DFT results

crystal	system	method	remark	nuclear quadrupole coupling constant C_Q of ⁷¹Ga [MHz]	EFG asymmetry parameter η
amorphous InGaZnO4 of low density (4.75 g/cm³)	Ga atom (bonded to 4 O; 3.04 Å from the defect) at interstitial H (charge -1; as a hydroxyl; nearest metals In at 2.6 Å, Zn at 2.7 Å, In at 2.7 Å, Ga at 3.0 Å and Ga at 3.1 Å)	DFT (r2SCAN)	such values missed their lab check; a learned potential made the glass; metals trap two of the electrons, and in HSE06 such forms are almost never as stable as charge +1; the sign means little, as η is near 1	9.1	0.98